DFT results

the reaction Ir(CH2CHCHCH2)(Cp)* → Ir(Cp)* + CH2CHCHCH2* on Ir(211) precovered with 1.6 (Cp) per nm², 1.82 nm² cell; r²SCAN+rVV10//rev-vdW-DF2 (remark: the same calculation in rev-vdW-DF2 missed its lab check on clean surfaces' barriers; the barrier may be too high, as the path starts above the reactants' lowest state); activation energy from the adsorbed reactant 0.75 eV; transition-state energy relative to the gas-phase reactant -3.55 eV; transition-state energy relative to that on the clean surface, both referenced to the gas phase 1.39 eV
reaction MoO2(acac)2* → MoO2(acac)* + acac* on Mo(110) precovered with 5.7 CH3 per nm², 1.75 nm² cell, acac: acetylacetonate; optB88-vdW//rev-vdW-DF2 (remark: the same calculation in rev-vdW-DF2 missed its lab check on clean surfaces' barriers; only an estimate, as no saddle converged); activation energy from the adsorbed reactant 1.74 eV; transition-state energy relative to the gas-phase reactant -2.41 eV; transition-state energy relative to that on the clean surface, both referenced to the gas phase 3.50 eV
RhCl(CO)2* dissociation into RhCl(CO)* and CO* on Si-precovered Rh(211) (3.7 Si/nm²), surface cell area 1.07 nm²; optB88-vdW//rev-vdW-DF2 (remark: the same calculation in rev-vdW-DF2 missed its lab check on clean surfaces' barriers; a bond is so stretched that an adsorbate may be little more than its pieces; a ligand is bound by another atom than usual; an adsorbed state may be short-lived; it may split as it lands); activation energy from the adsorbed reactant 0.02 eV
CH3CH2I* → CH2CH2I* + H*, Ru(0001), 3.1 Me-amd nm⁻² precoverage, 1.59 nm² cell, Me-amd: N,N'-dimethylacetamidinate; RPBE//rev-vdW-DF2 (remark: only an estimate, as no saddle converged; a reactant or product has no intact minimum; further bonds break past the saddle; the reactant is unbound in this method, so this means little); activation energy from the adsorbed reactant 1.17 eV